compound	symmetry	case	functional	result
CaBi2S4	C2/m	-	DD-r²SCANH	calculated band gap 2.40 eV
CaAu2P4	I4/mmm	fixed CaNi2P4 cell	vdW-DF3-opt1	density of states within about 0.2 eV of the Fermi level 0.530 states/eV per atom
Pt5GaP	P4/mmm	-4.5% [110] uniaxial strain	HSE06	calculated band gap 0.00 eV
β-MoGe2	I4/mmm	+4.5% shear deformation between [001] and [100]	r2SCAN	lowest optical phonon at the zone centre (negative if imaginary) 174.6 cm⁻¹